Simulation summary

Formula	Space group	Case	Functional	Result
orthorhombic Bi2TaO5F	#29	-	r2SCAN+SOC	spin-orbit-induced spin splitting in the valence band 1 meV; conduction-band spin splitting 9 meV; conduction-band spin-splitting constant α 0.15 eV Å
rhombohedral Cs2PtU3O12	#166	-	r2SCAN	energy spacing of the two uppermost valence bands 0.20 eV
tetragonal Hf5MoSi4	#83	-	r2SCAN	bulk modulus B_0 165 GPa
monoclinic Gd2Te4O11	#15	-	r2SCAN	AFM–PM transition temperature T_N 1.6 K; magnetic transition temperature (MFA) 4.5 K; Curie-Weiss temperature θ_CW -4.3 K; magnon bandwidth 0.33 meV; maximum magnon velocity 0.16 km s⁻¹
monoclinic Rb2Y2SnS6	#12	-	r2SCAN+rVV10	electron DOS mass m_de 1.7 m₀; effective density of states in the conduction band at 300 K 5.6e+19 cm^-3; energy of the next conduction band above the lowest one 1.62 eV; valence-band hole effective mass 1.3 m₀; density-of-states mass m_d* for holes 2.8 m₀; effective density of states in the valence band at 300 K 1.2e+20 cm^-3
orthorhombic PrCuGe2	#63	-	r2SCAN	ε′(633 nm) -3.7; absorptive part ε_2 of the complex permittivity for 633 nm light 23
RhIrBi6	C2/m	-	r2SCAN+rVV10	average Bader charge of Rh -0.55 e; average Bader charge of Ir -0.80 e; average Bader charge of Bi 0.23 e
La2AuGa3Al4	P-4m2	-	r2SCAN	electronic density of states N(E_F) with SO coupling 0.22 per eV per atom
Y(OH)2Br	P21/m	-	r2SCAN+rVV10	in-plane electron mass 1.4 m₀; electron DOS mass m_de 1.2 m₀; effective density of states in the conduction band at 300 K 3.5e+19 cm^-3; energy of the next conduction band above the lowest one 0.71 eV; valence-band hole effective mass 1.6 m₀; in-plane hole effective mass 1.1 m₀
tetragonal La2Rh5Sb2	#123	121Sb Mössbauer parameters	r2SCAN	antimony isomer shift referenced to InSb 2.00 mm/s; quadrupolar coupling constant at the Sb nucleus -9.17 mm/s; V_zz at the Sb nucleus 20.9 ×10²¹ V/m²; EFG asymmetry parameter η at the Sb site 0.00
PdPt3Sb8	R-3	-	r2SCAN	V_zz at the Pd nucleus -2.92 ×10²¹ V/m²; EFG asymmetry parameter η at the Pd site 0.00; magnitude of e²qQ/h at the Pd site 46.7 MHz; highest NQR transition frequency for Pd 14.0 MHz
kalsilite (KAlSiO4)	#173	-	r2SCAN	energy spacing of the two uppermost valence bands 0.00 eV
monoclinic C12H8Cl2MnN4	#14	-	r2SCAN+rVV10	number of 1s electrons per hydrogen atom in filled states 0.6; mean energy of the filled hydrogen 1s states measured from the valence band edge -6.71 eV; number of 3p electrons per chlorine atom in filled states 5.7; mean energy of the filled chlorine 3p states measured from the valence band edge -2.86 eV
orthorhombic Zr3Mn4Ge4	#71	-	r2SCAN	resistivity–mean free path product along the worst axis 115 ×10⁻¹⁶ Ω m²
rhombohedral AgCu3Cr8Se16	#160	-	r2SCAN	total magnetic moment per atom 0.75 Bohr magnetons per atom
monoclinic C9H6BrNO	#14	-	r2SCAN+SOC	band gap E_g including spin-orbit coupling (r2SCAN) 3.25 eV
hexagonal Y7Ir3	#186	-	r2SCAN	d_NN(Y–Ir) 2.79 Å
tetragonal AgSbOSe	#129	-	HSE06	computed minimum direct energy gap 1.29 eV; computed energy gap including spin-orbit interaction 0.64 eV; computed minimum direct band gap with spin-orbit coupling 1.16 eV
monoclinic TiCl4·5H2O	#15	-	r2SCAN+rVV10 shifted to the HSE06 gap	refractive index at 589 nm for light polarized along b 1.77; index of refraction at 589 nm for light polarized 51° from the c-axis 1.80; real part of the refractive index at 589 nm with the electric field 35° off the a axis 1.88
orthorhombic CaCoZn3	#63	-	r2SCAN	ΔE_f -0.15 eV/atom
tetragonal Mg2Pd3Ag	#123	-	r2SCAN	number of 4d electrons per palladium atom in filled states 9.6; occupied Pd 4d band center relative to the Fermi level -2.91 eV; number of 4d electrons per silver atom in filled states 9.9; occupied Ag 4d band center relative to the Fermi level -4.36 eV
Rb2PtCl4F2	I4/mmm	-	r2SCAN+rVV10	effective mass of holes in the a–b plane 2.0 m₀; hole effective mass along [001] 22 m₀
monoclinic Ag7In2Ga2	#12	-	r2SCAN	ε′(633 nm) -20; absorptive part ε_2 of the complex permittivity for 633 nm light 15
orthorhombic TaMo3B2C2	#38	-	r2SCAN	R(450 nm) 57 %; R(550 nm) 57 %; R(633 nm) 56 %; R(650 nm) 56 %
rhombohedral Na3SmBr6	#148	-	r2SCAN+rVV10	C11 25.7 GPa; C12 10.6 GPa; C13 16.8 GPa; C33 38.3 GPa; C44 11.7 GPa; C14 -0.6 GPa
monoclinic Nb3InSn	#11	-	r2SCAN	resistivity–mean free path product along the worst axis 20.7 ×10⁻¹⁶ Ω m²
monoclinic AuOsBr6	#12	-	r2SCAN+rVV10	abs(m_spin) on Au (SOC) 0.33 μB; abs(m_spin) on Os (SOC) 1.07 μB
monoclinic Na2Sn3Cl8	#12	-	HSE06	computed energy gap 3.57 eV
tetragonal BaIrAl6	#123	-	r2SCAN	DOS at the Fermi level 0.36 per eV per atom
trigonal Fe2Zn	#164	-	r2SCAN	V_zz at the Fe nucleus -1.42 ×10²¹ V/m²; EFG asymmetry parameter η at the Fe site 0.00; V_zz at the Zn nucleus 2.98 ×10²¹ V/m²; EFG asymmetry parameter η at the Zn site 0.00; magnitude of e²qQ/h at the Zn site 8.78 MHz; highest NQR transition frequency for Zn 2.63 MHz
Ca2Zn2Ga3	C2/m	-	r2SCAN	DOS at the Fermi level 0.41 per eV per atom
BaSrCl4	R-3m	-	r2SCAN+rVV10	ΔE_f -2.96 eV/atom